1. Au2Bi2Cs3Rb (Pm, #6): r2SCAN meta-GGA mean distance from the Bi site to its 2 nearest neighbours 2.744 Å
2. Ba4Bi3PZn2 (Cm, #8): HSE06 hybrid DFT mean distance from the Bi site to its 2 nearest neighbours 2.879 Å